Calculated properties

Within DFT (PBEsol), the step along [01-1] (that of faces tilted towards (111)) on the (211) surface of W [Im-3m] (unreconstructed, one layer high, from the vicinal (533) surface with terraces 14.6 Å wide, mean over the W atoms with 8 neighbours within 3.28 Å) is found to have an outward relaxation perpendicular to the vicinal surface relative to the bulk-terminated position of -0.17 angstrom, an average bond length change relative to bulk of -2.9 % and a centre of gravity of the occupied d states referenced to the Fermi energy of -2.25 eV.
The step edge parallel to [11̄2] between (110) terraces of Ir [#225] (Ir atom coordinated by 8 atoms within 3.25 Å, non-reconstructed (11 9 1̄) vicinal with single-height steps separating terraces of width 11.1 Å) was studied in DFT (PBEsol), where its outward relaxation perpendicular to the vicinal surface relative to the bulk-terminated position equals -0.09 angstrom, its average bond length change relative to bulk equals -1.7 % and its centre of gravity of the occupied d states referenced to the Fermi energy equals -3.13 eV.
The step edge parallel to [11̄0] between (110) terraces of MoSi₂ (unreconstructed single-height step, C11b lattice, vicinal (3 3 2̄) slab with 11.7 Å terraces, edge termination ranked second in PBEsol energy at midway μ, least coordinated atom Si (5 neighbours), stoichiometric, the Mo atom having 7 neighbours inside 3.13 Å) was studied in DFT (PBEsol), where its outward relaxation perpendicular to the vicinal surface relative to the bulk-terminated position equals -0.10 angstrom, its average bond length change relative to bulk equals -2.5 % and its centre of gravity of the occupied d states referenced to the Fermi energy equals -2.30 eV.
a PbSe(111) slab [#225] (Pb atom 1.37 Å below the topmost atom on the Se-terminated face of a relaxed 17.8 Å thick (1×1) slab, opposite face Pb-terminated, cleaved between planes 1.78 Å apart) was studied in r2SCAN meta-GGA (remark: may depend on the slab's thickness), where its outward relaxation relative to the bulk-terminated position equals 0.66 angstrom, its displacement parallel to the surface from the ideal bulk site equals 0.00 angstrom, its q_Bader equals 0.90 e and its shortest lead-selenium distance equals 2.872 angstrom.
Within r2SCAN meta-GGA, the (10-10) surface of Hf [P63/mmc] (16.6 Å slab, relaxed in the 1×1 cell, cut between atomic planes 1.84 Å apart, for the outermost Hf atom) (remark: r2SCAN probably overstates the clean faces' magnetism) is found to have an outward relaxation relative to the bulk-terminated position of -0.10 angstrom, a displacement parallel to the surface from the ideal bulk site of 0.00 angstrom, a q_Bader of -0.16 e, a nearest-neighbour Hf-Hf distance of 3.107 angstrom and an on-site magnetic moment m of 0.26 μ_B.
Within r2SCAN meta-GGA, a TiSi(110) slab [#62] (FeB-type (b shortest, a longest axis), 15.9 Å slab, 1 × 1 relaxation cell, cut through a 0.47 Å gap between atomic planes, Ti outermost on each side, the Ti atom 0.93 Å deeper than the outermost atom) is found to have an outward relaxation relative to the bulk-terminated position of -0.10 angstrom, a displacement parallel to the surface from the ideal bulk site of 0.01 angstrom, a q_Bader of 1.24 e and a shortest titanium-silicon distance of 2.515 angstrom.
Within r2SCAN meta-GGA, a TiB₂(101̄0) slab [#191] (AlB₂-type, 15.7 Å thick slab, relaxed (1×1) surface cell, cleaved between atomic layers 0.87 Å apart, opposite faces B- and Ti-terminated, Ti atom 1.53 Å below the topmost atom of the B-terminated face) (remark: r2SCAN probably overstates the clean faces' magnetism) is found to have an outward relaxation relative to the bulk-terminated position of -0.04 angstrom, a displacement parallel to the surface from the ideal bulk site of 0.00 angstrom, a q_Bader of 1.50 e and a shortest titanium-boron distance of 2.224 angstrom.
Within r2SCAN meta-GGA, a BN(111) slab [#216] (topmost B atom on the B-terminated side of a relaxed 18.8 Å thick (1×1) slab, other side N-terminated, cleaved between planes 1.56 Å apart) (remark: may depend on the slab's thickness; the slab has begun to turn into another phase) is found to have an outward relaxation relative to the bulk-terminated position of -0.09 angstrom, a displacement parallel to the surface from the ideal bulk site of 0.00 angstrom, a q_Bader of 1.81 e, a shortest boron-nitrogen distance of 1.517 angstrom and an on-site magnetic moment m of 0.37 μ_B.
a CoSi₂(210) slab [#225] (fluorite-type structure, 15.4 Å slab, relaxed in the 1×1 cell, cut between atomic planes 0.59 Å apart, with Co outermost on one side and Si on the other, on the side cut with Co outermost, for the outermost Si atom) was studied in r2SCAN meta-GGA (remark: r2SCAN probably overstates the clean faces' magnetism), where its outward relaxation relative to the bulk-terminated position equals 0.10 angstrom, its displacement parallel to the surface from the ideal bulk site equals 0.28 angstrom, its q_Bader equals 0.37 e and its shortest silicon-cobalt distance equals 2.176 angstrom.
a Pt(311) slab [#225] (slab t = 15.4 Å, (1×1) relaxed, layer spacing at cut d = 1.19 Å, Pt site 0.85 Å below top atom) was studied in r2SCAN meta-GGA (remark: a lower, probably false magnetic state was set aside), where its outward relaxation relative to the bulk-terminated position equals 0.16 angstrom, its displacement parallel to the surface from the ideal bulk site equals 0.20 angstrom, its q_Bader equals 0.00 e and its nearest-neighbour Pt-Pt distance equals 2.658 angstrom.
Within r2SCAN meta-GGA, the (01-12) surface of Ni2Al3 [P-3m1] (D513 structure, 15.9 Å slab, relaxed in the 1×1 cell, cut between atomic planes 1.83 Å apart, with Ni and Al outermost on both sides, for the Al atom 0.12 Å below the outermost atom) (remark: the indices depend on the axes' setting, which may be turned 180° about c from the usual one) is found to have an outward relaxation relative to the bulk-terminated position of -0.02 angstrom, a displacement parallel to the surface from the ideal bulk site of 0.05 angstrom, a q_Bader of 1.19 e and a shortest aluminum-nickel distance of 2.414 angstrom.
Within DFT (PBEsol), the step edge parallel to [11̄2] between (110) terraces of Rh [#225] (average over 7-fold coordinated Rh atoms (neighbors within 3.20 Å) on the stepped (13 11 1̄) surface with 13.1 Å wide terraces and unreconstructed single-layer steps) is found to have an outward relaxation perpendicular to the vicinal surface relative to the bulk-terminated position of -0.12 angstrom, an average bond length change relative to bulk of -2.1 % and a centre of gravity of the occupied d states referenced to the Fermi energy of -2.39 eV.
Within r2SCAN meta-GGA, a HfO₂(101) slab [#14] (monoclinic baddeleyite (a < b < c, β = 100°), 16.8 Å thick slab, 1×1 surface cell relaxed, cut across a 1.10 Å interplanar gap, symmetric O termination, O atom lying 0.40 Å beneath the outermost atom) is found to have an outward relaxation relative to the bulk-terminated position of 0.32 angstrom, a displacement parallel to the surface from the ideal bulk site of 0.28 angstrom, a q_Bader of -1.27 e and a shortest oxygen-hafnium distance of 1.968 angstrom.
Within r2SCAN+rVV10, a ZrS₂(101̄0) slab [#164] (1T polytype, 15.9 Å slab relaxed in a 1×1 surface cell, cleaved between atomic planes 1.06 Å apart, S-terminated on both sides, surface S atom) is found to have an outward relaxation relative to the bulk-terminated position of 0.17 angstrom, a displacement parallel to the surface from the ideal bulk site of 0.15 angstrom, a q_Bader of -1.03 e and a shortest sulfur-zirconium distance of 2.446 angstrom.
Within r2SCAN meta-GGA, a BP(110) slab [#216] (19.2 Å slab model cleaved across an interlayer gap of 1.60 Å, relaxed with (1×1) periodicity, each face ending in B and P, B atom 1.73 Å deeper than the atom nearest the vacuum) is found to have an outward relaxation relative to the bulk-terminated position of 0.01 angstrom, a displacement parallel to the surface from the ideal bulk site of 0.01 angstrom, a q_Bader of 0.69 e and a shortest boron-phosphorus distance of 1.947 angstrom.
The (111) surface of FeAl [Pm-3m] (16.4 Å slab, relaxed in the 1×1 cell, cut between atomic planes 0.82 Å apart, with Fe outermost on one side and Al on the other, on the side cut with Al outermost, for the outermost Al atom) was studied in r2SCAN meta-GGA (remark: a lower, probably false magnetic state was set aside), where its outward relaxation relative to the bulk-terminated position equals -0.04 angstrom, its displacement parallel to the surface from the ideal bulk site equals 0.00 angstrom, its q_Bader equals 1.18 e and its shortest aluminum-iron distance equals 2.415 angstrom.
an AlNi(210) slab [#221] (Ni atom 0.70 Å below the topmost atom on the Al-terminated side of a relaxed 15.4 Å thick (1×1) slab, other side Ni-terminated, cleaved between planes 0.64 Å apart) was studied in r2SCAN meta-GGA (remark: r2SCAN probably overstates the clean faces' magnetism), where its outward relaxation relative to the bulk-terminated position equals -0.12 angstrom, its displacement parallel to the surface from the ideal bulk site equals 0.03 angstrom, its q_Bader equals -1.99 e and its shortest nickel-aluminum distance equals 2.368 angstrom.
The [112̄]-oriented open step edge on the (111) face of NiSi₂ (fluorite structure, unreconstructed, terraces ending in a complete Si-Ni-Si layer, single-layer step on the vicinal (597) surface with 13.3 Å terraces, third-lowest-energy edge termination in PBEsol at midway chemical potentials, least-coordinated atom Ni with 4 neighbours, 1 Si deficit per step period relative to bulk stoichiometry, averaged over the Si atoms with 6 neighbours within 2.80 Å) was studied in DFT (PBEsol), where its outward relaxation perpendicular to the vicinal surface relative to the bulk-terminated position equals -0.13 angstrom and its average bond length change relative to bulk equals -2.0 %.
The (0001) surface of MoC [P-6m2] (WC-type structure, 16.9 Å slab, relaxed in the 1×1 cell, cut between atomic planes 1.41 Å apart, with Mo outermost on one side and C on the other, on the side cut with Mo outermost, for the outermost Mo atom) was studied in r2SCAN meta-GGA, where its outward relaxation relative to the bulk-terminated position equals -0.03 angstrom, its displacement parallel to the surface from the ideal bulk site equals 0.00 angstrom, its q_Bader equals 0.64 e and its shortest molybdenum-carbon distance equals 2.143 angstrom.
Within r2SCAN meta-GGA, the (001) surface of CuAu [P4/mmm] (L10 structure, 17.9 Å slab, relaxed in the 1×1 cell, cut between atomic planes 1.79 Å apart, with Cu outermost on one side and Au on the other, on the side cut with Cu outermost, for the outermost Cu atom) is found to have an outward relaxation relative to the bulk-terminated position of -0.08 angstrom, a displacement parallel to the surface from the ideal bulk site of 0.00 angstrom, a q_Bader of 0.19 e and a shortest copper-gold distance of 2.638 angstrom.
The (111) surface of AlAs [F-43m] (19.7 Å slab, relaxed in the 1×1 cell, cut between atomic planes 2.46 Å apart, with Al outermost on one side and As on the other, on the side cut with As outermost, for the Al atom 0.70 Å below the outermost atom) was studied in r2SCAN meta-GGA (remark: may depend on the slab's thickness), where its outward relaxation relative to the bulk-terminated position equals 0.04 angstrom, its displacement parallel to the surface from the ideal bulk site equals 0.00 angstrom, its q_Bader equals 2.02 e, its shortest aluminum-arsenic distance equals 2.42 angstrom and its on-site magnetic moment m equals 0.01 μ_B.
Within r2SCAN meta-GGA, a HfSi₂(100) slab [#63] (C49 structure (c < a < b), relaxed 16.5 Å slab in a 1×1 cell, atoms of the cut plane divided between the halves, one face ending in 1 Hf and 1 Si per cell, the other in 1 Hf and 3 Si per cell, face ending in 1 Hf and 3 Si per cell, Si atom 0.95 Å below the outermost atom) (remark: r2SCAN probably overstates the clean faces' magnetism) is found to have an outward relaxation relative to the bulk-terminated position of -0.05 angstrom, a displacement parallel to the surface from the ideal bulk site of 0.04 angstrom, a q_Bader of -0.65 e, a nearest-neighbour Si-Si distance of 2.362 angstrom and an on-site magnetic moment m of 0.00 μ_B.
an AlCo(111) slab [#221] (Al atom 2.29 Å below the topmost atom on the Co-terminated side of a relaxed 16.3 Å thick (1×1) slab, other side Al-terminated, cleaved between planes 0.81 Å apart) was studied in r2SCAN meta-GGA, where its outward relaxation relative to the bulk-terminated position equals -0.01 angstrom, its displacement parallel to the surface from the ideal bulk site equals 0.00 angstrom, its q_Bader equals 2.06 e and its shortest aluminum-cobalt distance equals 2.29 angstrom.
a TiO₂(001) slab [#136] (rutile-type structure, 17.7 Å slab, relaxed in the 1×1 cell, cut between atomic planes 1.48 Å apart, with Ti and O outermost on both sides, for the outermost O atom) was studied in r2SCAN meta-GGA (remark: may depend on the slab's thickness), where its outward relaxation relative to the bulk-terminated position equals 0.08 angstrom, its displacement parallel to the surface from the ideal bulk site equals 0.12 angstrom, its q_Bader equals -1.14 e and its shortest oxygen-titanium distance equals 1.848 angstrom.